Computed values

Compound	Symmetry	Case	Theory	Remark	Result
bare W(110) slab	-	methanesulfonic acid adsorbed, 1.13 nm² surface unit cell	rev-vdW-DF2//r²SCAN+rVV10	this method missed its lab check on desorption; a lower, reacted state exists	molecular adsorption energy (negative if bound) -1.01 eV
fragmentation of a free IF molecule into I⁺ + F⁻ by inelastic electron scattering	-	-	B2GP-PLYP-D3(BJ)//ωB97X-D3(BJ)	not checked against measurements	thermochemical threshold energy at 0 K 9.51 eV
bare C54-phase TiSi2(001)	-	reaction MoO2Cl2 → MoOCl* + O* + Cl* (in which further bonds part too), A = 1.57 nm², P = 10 Pa	transition-state theory on rev-vdW-DF2//r²SCAN+rVV10	this method missed its lab check on sticking probabilities; a lower path may exist; other bonds change too; the slab has a lower form; with estimated vibrations	Arrhenius activation energy of the reaction from the adsorbed state (250 °C) 0.30 eV; log10 of the rate constant of the reaction from the adsorbed state in s⁻¹ (250 °C) 9.8; log10 of the reverse rate constant in s⁻¹ (250 °C) 4.2; log10 of the reaction probability per collision (250 °C) 0.0
single Ir adatom at a close-packed step of fcc Co(100)	-	-	transition-state theory on r²SCAN+rVV10 with RPBE's prefactor	this method missed its lab check on barriers; the adatom is metastable, as it's lower once it enters or rearranges the surface	rate per path of hopping along the step's foot (25 °C) 9400 s⁻¹; rate per path of hopping along the step's foot (100 °C) 470000 s⁻¹; rate per path of hopping along the step's foot (250 °C) 4e+07 s⁻¹; rate per path of hopping along the step's foot (400 °C) 4.7e+08 s⁻¹
N on O's site in amorphous InGaZnO4 of low density (5.53 g/cm³)	-	at an O site originally bonded to Ga at 1.88 Å, Zn at 1.96 Å, Zn at 2.03 Å, Zn at 2.12 Å	DFT-HSE06	a learned potential made the glass; not checked against measurements, and a related check on crystals missed; the RPA puts such levels lower in energy; one site in one model; includes a lasting rearrangement of the glass	transition level below conduction band (+1/-1) 0.72 eV
α-silicon nitride	-	C_N defect, substitutional site 2a, coordination number 3 with Si ligands, mean bond length at the site 1.73 Å	DD-RSH-CAM	this method missed its lab check	highest stable charge 1 e; lowest stable charge -1 e
H-terminated Si(111) with one H per top-layer Si atom	-	etch step (*Si)SiF3 + H2O2(g) → *Si(OH) + SiF3(OH)(g) (H2O2 breaking the last Si-Si back bond; once the site has reacted with 2 HF), surface unit cell of 1.15 nm²	transition-state theory on RPBE//r²SCAN+rVV10	r2SCAN+rVV10 missed its lab check on barriers; a lower path may exist	log10 of the rate of crossing the barrier in s⁻¹ (from the gas at 1 Torr, per free site, 25 °C) -15.2; log10 of the rate of crossing the barrier in s⁻¹ (from the gas at 1 Torr, per free site, 250 °C) -7.9; log10 of the rate of crossing the barrier in s⁻¹ (from the gas at 1 Torr, per free site, 600 °C) -3.7
non-crystalline In–Ga–Zn oxide with [In]:[Ga]:[Zn] = 2:1:1	-	In atom (with a share of the trapped electrons; neighbours O at 2.12, 2.20, 2.27, 2.31 and 2.48 Å; nearest metal In at 2.91 Å; 4.33 Å from the defect) at interstitial H (charge -1; as a hydroxyl; nearest metals Zn at 2.1 Å, Zn at 2.3 Å, Ga at 2.3 Å, In at 2.7 Å and In at 3.0 Å)	LAK on r²SCAN geometries	such values missed their lab check, which had only other elements; a learned potential made the glass; it may ionize in a larger cell; metals trap two of the electrons, and in HSE06 such forms are almost never as stable as charge +1	quadrupole coupling C_Q of ¹¹⁵In -211 MHz; field-gradient asymmetry η 0.27
gas-phase electron–LaFCl2 collision process yielding the LaCl2⁺ fragment ion, a neutral F atom and 2 free electrons	-	-	ωB97M-V//ωB97X-D3(BJ)	not checked against measurements	thermochemical threshold energy at 0 K 12.73 eV
Fe (iron)	Im-3m, #229	under [111] uniaxial tensile stress	DFT-PBEsol	past the first instability in PBEsol	volume change (at 25% tensile strain) 13.0 %; volume change (at 27.5% tensile strain) 14.3 %; volume change (at 30% tensile strain) 15.5 %; volume change (at 32.5% tensile strain) 16.7 %; volume change (at 35% tensile strain) 17.7 %
gaseous GeH2(NHMe2)	-	name: (dimethylamine)dihydridogermanium	ωB97X-D3(BJ)	-	Hirshfeld charge on the Ge atom -0.05 e; Hirshfeld charge on each lone H on the central Ge -0.13 e; Hirshfeld charge on the dimethylamine ligand 0.31 e
amorphous SiO2 with a surface OH density of 4.1 nm⁻²	-	gain peak (mostly the antisymmetric deformation of CH3 bonded to N) in the infrared difference spectrum (after less before, reacting groups only, field normal to the surface, 20 cm-1 line width) of the step O-H* + O-Hf(NEtMe)3* → (O)2Hf(NEtMe)2* + HNEtMe (earlier: Hf(NEtMe)4 binds at O-H and loses NEtMe as HNEtMe), 1.5 nm² supercell	r²SCAN+rVV10	not checked against measurements; one small patch, and a learned potential made the glass; the product may have lower forms	infrared intensity gained (per cell, as that of one line of the same height) 5.9 km/mol
P + Ru system (two neutral atoms in free space)	-	ΔE = E_pair − ΣE_atom, lowest electronic state identified	scalar-relativistic r²SCAN	not checked against measurements	interaction energy (0.5 Å apart) 1223.1 eV; interaction energy (0.6 Å apart) 700.5 eV; interaction energy (0.7 Å apart) 426.1 eV; interaction energy (0.8 Å apart) 265.5 eV; interaction energy (0.9 Å apart) 164.5 eV; interaction energy (1 Å apart) 99.71 eV
cubic diamond (carbon)	-	Al_C defect, charge state -1, free-carrier scattering neglected, defect concentration 1 × 10²⁰ cm⁻³	PBEsol (partly with r²SCAN force constants) + T-matrix and Boltzmann transport	the same calculation in r2SCAN missed its lab check on dopants that give free carriers	lattice thermal conductivity at 200 K 1640 W/(m K); lattice thermal conductivity at 400 K 590 W/(m K); lattice thermal conductivity at 600 K 460 W/(m K)
Be + La system (two neutral atoms in free space)	-	ΔE = E_pair − ΣE_atom, lowest electronic state identified	scalar-relativistic CCSD(T)	not checked against measurements; less sure, as one determinant describes the pair poorly	interaction energy (0.5 Å apart) 510.3 eV; interaction energy (1.8 Å apart) 2.892 eV
HfO2	Pca21	vacancy of O, charge +1, spin 1/2, on the O site with 3 Hf at a mean 2.10 Å, about C1 symmetry, nucleus: Hf with 7 O at 2.04 to 2.26 Å, 6.47 Å from the atom with the most spin	DFT-HSE06	hardly checked against measurements for such a metal; the electron may be partly the host's own; the orbital term is left out, and may be large; the isotropic part lacks core polarization	principal ¹⁷⁷Hf hyperfine value (smallest in size) 14.6 MHz; principal ¹⁷⁷Hf hyperfine value (middle in size) 15.0 MHz; principal ¹⁷⁷Hf hyperfine value (largest in size) 16.3 MHz
amorphous In-Zn-O with In:Zn = 1:1	-	Zn atom (bonded to 3 O; to 4 O without the defect; 1.59 Å from the defect) at an O vacancy (charge 0; the missing O was bonded to 2 In and 2 Zn; nearest metals Zn at 1.6 Å, In at 2.0 Å, Zn at 2.1 Å, In at 2.3 Å and Zn at 3.4 Å)	LAK on r²SCAN geometries	such values missed their lab check; a learned potential made the glass; it may ionize in a larger cell	quadrupole coupling C_Q of ⁶⁷Zn 20.7 MHz
V_O near the a-HfO2/a-InGaZnO4 interface	-	distance to interface 2 = 1.8 Å, in a-HfO2, Hf coordination number 3	DFT-HSE06	one site in one model; one charge is only metastable; the defect moves or rebonds away from this site; the carrier is trapped on other atoms nearby; not converged with the cell's size; a lower structure may be missing; this method missed its lab check	transition level above valence band of amorphous InGaZnO4 (+2/0) 4.20 eV; transition level below conduction band of amorphous InGaZnO4 (+2/0) -1.58 eV; transition level above valence band of amorphous HfO2 (+2/0) 3.72 eV; transition level below conduction band of amorphous HfO2 (+2/0) 1.84 eV
ruthenium (10-11) surface with adsorbed BH	-	0.93 nm² surface supercell	optB88-vdW//rev-vdW-DF2	-	mean formation energy per adsorbate (1.1 per nm², against BH3(g) and H2(g)) -2.25 eV; mean formation energy per adsorbate (4.3 per nm², against BH3(g) and H2(g)) -2.15 eV; mean formation energy per adsorbate (7.6 per nm², against BH3(g) and H2(g)) -2.04 eV; mean formation energy per adsorbate (9.7 per nm², against BH3(g) and H2(g)) -1.95 eV; mean formation energy per adsorbate (11.9 per nm², against BH3(g) and H2(g)) -1.90 eV; mean formation energy per adsorbate (15.1 per nm², against BH3(g) and H2(g)) -1.85 eV
hydroxylated α-Al2O3(0001), with 15.3 bridging OH per nm²	-	band of the bend of OH bonded to two Al (the highest in wavenumber of 3 such; 6 modes per cell) at the reacting site before the step O-H* + HfCl4 → O-HfCl3* + HCl, 1.4 nm² cell	r²SCAN+rVV10	not checked against measurements	infrared intensity (per cell, field normal to the surface) 59 km/mol
fragmentation of an isolated Ru(C2H4)(CO) molecule into Ru(CO)⁻ and C2H4 upon electron attachment	-	-	ωB97M-V//ωB97X-D3(BJ)	not checked against measurements; a ground state's spin is unsure	thermochemical threshold energy at 0 K 0.39 eV
all-amorphous SiO2-on-InGaZnO4 stack	-	O atom (bonded to 2 Si at 1.63 Å with an angle of 131°; 4.9 Å from the defect's centre; 5.5 Å into the amorphous SiO2 from the interface) at an O vacancy (charge 0; 3.0 Å into the amorphous SiO2 from the interface) in a stack	HSE06 ΔSCF	atoms' shifts narrowly missed their lab check; one small model of the interface	core-level O 1s binding-energy shift (relative to the same atom without the defect) -0.04 eV
one Hf atom on free-standing monolayer 1H-WS2 with one S vacancy in the upper face	-	-	RPBE on r²SCAN+rVV10 geometries	the same calculation in r2SCAN+rVV10 missed its lab check	binding energy (at its deepest site, against the free atom, positive if bound) 5.24 eV; energy relative to the free atom (at the transition state for passing through) 1.35 eV; energy relative to an adatom on the pristine sheet (at its deepest site) -3.91 eV; energy relative to an adatom on the pristine sheet (at the transition state for passing through) 2.68 eV
polar orthorhombic Hf0.5Zr0.5O2 (space group 29) with a cation-site Ti fraction of 6.25%	-	(111) film, 0% epitaxial strain, one Hf15Zr15Ti2O64 SQS supercell	r²SCAN+rVV10	-	density 8.074 g/cm³; effective polar phonon frequency 298 cm-1
amorphous In-Ga-Zn oxide (In:Ga:Zn = 4:1:1)	-	O atom (bonded to 2 In, 1 Ga and 1 Zn at 2.05 to 2.17 Å), defect-free, quenched sample 1	LAK on r²SCAN geometries	such values missed their lab check; a learned potential made the glass	quadrupole coupling C_Q of ¹⁷O -1.94 MHz
a bilayer of MoSSe (Se-Mo-S from the bottom) on WSe2 midway between AbA BcB and AbA CaC stacking	-	sites lettered from the bottom, anions in capitals, strained to a common lattice	rev-vdW-DF2 in Quantum ESPRESSO on VASP's geometries	not checked against measurements; sensitive to the choice of valence shells	energy relative to AbA BcB stacking 13.38 meV per unit cell
the gas-phase reaction [Cu(OAc)]2 → 2 Cu(OAc)	-	-	ωB97M(2)//PBE0-D3(BJ)	not checked against measurements	dissociation enthalpy at 298 K 395.2 kJ/mol
CH3CHCHC* → CH2CHCHC* + H* on the Si-terminated tetragonal WSi2(112) surface	-	-	harmonic transition-state theory on RPBE//rev-vdW-DF2	-	log10 of the forward rate constant in s⁻¹ (200 °C) 0.9; log10 of the forward rate constant in s⁻¹ (300 °C) 3.0; log10 of the forward rate constant in s⁻¹ (400 °C) 4.5
wurtzite AlN containing 8.33 at.% scandium relative to total cations	-	(0001) film with ε_xx = ε_yy = -1% in the film plane, one Al44Sc4N48 SQS supercell, all dipoles reversed together via the layered hexagonal structure	HSE06 on r²SCAN+rVV10 geometries	-	calculated band gap (at the transition state) 3.86 eV
Ir (iridium)	Fm-3m, #225	isolated [100] wire in vacuum, 0.84 nm in diameter,, 15 atoms per unit cell, T = 300 K, transport along the wire axis	DFT-r2SCAN	not checked against measurements; the relaxation wasn't fully converged; magnetic here, unlike the bulk, perhaps spuriously; functionals differ widely on its moments; a lower magnetic state may have been missed	ballistic conductance (Fermi level shifted by -0.2 eV) 6.68 G₀; ballistic conductance (Fermi level shifted by -0.1 eV) 6.23 G₀; ballistic conductance (Fermi level shifted by +0.1 eV) 7.20 G₀; ballistic conductance (Fermi level shifted by +0.2 eV) 7.87 G₀
gas-phase ion-pair formation e⁻ + SnCl3(OiPr) → SnCl2(OiPr)⁺ + Cl⁻ + e⁻	-	-	ωB97M-V//ωB97X-D3(BJ)	not checked against measurements	thermochemical threshold energy at 0 K 8.11 eV
the gas-phase reaction SnMe(OH)3 → Sn(OH)3 + Me	-	-	r²SCAN-D4//PBE0-D3(BJ)	-	bond dissociation enthalpy at 298 K 256.6 kJ/mol